DFT results

Crystal; Symmetry; Functional; Remark; Magnetic moment [μB per atom]
F6Ni2Sr; P-31m, no. 162; r2SCAN; the magnetic order is undecided; 0.44
Br2Mn; P-3m1, no. 164; r²SCAN+U+rVV10; -; 0.00
ordered CuAlTe1.5S0.5; C2, no. 5; r2SCAN; -; 0.00
B2O6RbSb; Pmn21, no. 31; HSE06; -; 0.00
FeGeNb; P-62m, no. 189; r²SCAN+rVV10; -; 0.00
beta-GaHO2; Pmn21, no. 31; r²SCAN+rVV10; -; 0.00
DyOSi; R-3m, no. 166; r²SCAN+rVV10; 4f moments left out; 0.00
NiSi3Y; Cmmm, no. 65; r2SCAN; -; 0.00
C2TaZr; R-3m, no. 166; r2SCAN; -; 0.00
CuS2Br6; P-1; rev-vdW-DF2; -; 0.00
Au3Ni; P4/mmm, no. 123; r²SCAN+rVV10; -; 0.00
Y2O2(CN2); P-3m1; r2SCAN; -; 0.00
Zn8TeSe7; F-43m; r2SCAN; -; 0.00
YAl2; Fd-3m; r2SCAN; -; 0.00
Si2BP; P-4m2; HSE06; -; 0.00
PtSc3Zn2; P-3m1, no. 164; r2SCAN; -; 0.00
MoS5SeTa2; Cm, no. 8; optB86b-vdW; -; 0.00
KP2Rh2; I4/mmm, no. 139; r2SCAN; -; 0.00
NdBi3O4Cl4; Pmm2; r2SCAN; 4f moments left out; 0.00
ordered In0.5Al0.5Se; I4/mcm, no. 140; r2SCAN; -; 0.00
Ge7HoIr3; R-3c, no. 167; r²SCAN+rVV10; 4f moments left out; 0.00
ScCoGa3; Pnma; r2SCAN; -; 0.00
Mo4O11; Pc, no. 7; r²SCAN+U; -; 0.03
AuGaSn; P-6m2, no. 187; r2SCAN; -; 0.00
Cr2MnNiO12Y4; P-1, no. 2; r2SCAN; -; 0.25
AsKMg; P4/nmm, no. 129; r²SCAN+rVV10; -; 0.00
Ag2Li3; Cmcm, no. 63; r²SCAN+rVV10; -; 0.00
CaNaO6WY; P21, no. 4; r2SCAN; -; 0.00
LaNbO6Ti; P3, no. 143; r2SCAN; -; 0.00
CaGa2O4; P21/c, no. 14; r2SCAN; -; 0.00
Co2In3Sn2Zr4; P2/m, no. 10; r2SCAN; -; 0.00
C3OY8; R-3m, no. 166; optB86b-vdW; -; 0.00